Simulation summary

r2SCAN shifted to the HSE06 gap with spin–orbit coupling run on NaBiCd2O4 in I-4m2 finished: refractive index at 589 nm (E ⊥ c) = 2.61, RI at 589 nm (along c) = 2.80
r²SCAN run on AmHP4O12 in P-1 finished: average Bader charge of Am = 2.33 e, average Bader charge of H = 0.68 e, average Bader charge of P = 3.89 e, average Bader charge of O = -1.55 e